First-principles data

r2SCAN molecular dynamics run on initially bare TiN(100), then modified (N replaced by 3 F: 5.6 per nm²), recoil ejection of F from the surface, F atom 0.02 Å below the topmost atom, with 1 F-Ti bond to the surface, 8.328 eV recoil along the outward surface normal, 0.71 nm² cell, 0 K, single trajectory (remark: the fragment may still share charge with the slab where its flight was stopped) finished: outward normal displacement of F at t = 5.93 fs = 0.54 Å, outward normal displacement of F at t = 12.25 fs = 1.07 Å, outward normal displacement of F at t = 18 fs = 1.51 Å, outward normal displacement of F at t = 25.59 fs = 2.02 Å, outward normal displacement of F at t = 33.98 fs = 2.51 Å, outward normal displacement of F at t = 44.7 fs = 3.07 Å
r2SCAN molecular dynamics run on Cl/Si(100)-(2×1) (1 Cl per dimer atom, then Cl → F at 3.4 nm⁻²), recoil ejection of F from the surface, F atom 0.42 Å below the topmost atom, with 1 F-Si bond to the surface, 6.889 eV recoil along the outward surface normal, 1.18 nm² cell, 0 K, single trajectory finished: outward normal displacement of F at t = 6.74 fs = 0.53 Å, outward normal displacement of F at t = 14.9 fs = 1.06 Å, outward normal displacement of F at t = 25.32 fs = 1.59 Å, outward normal displacement of F at t = 36.3 fs = 2.02 Å, outward normal displacement of F at t = 52.45 fs = 2.53 Å, outward normal displacement of F at t = 71.13 fs = 3.04 Å